First-principles data

At the HSE level, Ba2CdS3 [P-3m1] shows a conduction-band effective mass of 0.29 mₑ.

At the BEEF-vdW level, Ti3NbMn4 [Pmmm] (remark: doubtful: it includes the strain energy of another functional's geometry) shows a ΔEf of -0.24 eV atom⁻¹.

At the GGA-PBEsol level, Ca2RuBiO6 [C2/m] shows an electronic density of states near the Fermi level (within about 0.2 eV) of 0.267 states/eV per atom, a spin polarization around the Fermi energy of -30.46 % and a largest single-site spin moment (m_max) of 1.801 μB.

At the GGA-PBEsol level, Sc4GeTe3 [Pm-3m] shows a calculated bandgap energy of 0.00 eV.